Simulation summary

ZrIrBi (F-43m), electrons
functional: HSE06+SOC
Seebeck coefficient S at T = 600 K and doping concentration 1e+18 cm⁻³: -342 uV/K
Seebeck coefficient S at T = 600 K and doping concentration 1e+19 cm⁻³: -166 uV/K
Seebeck coefficient S at T = 600 K and doping concentration 1e+20 cm⁻³: -64 uV/K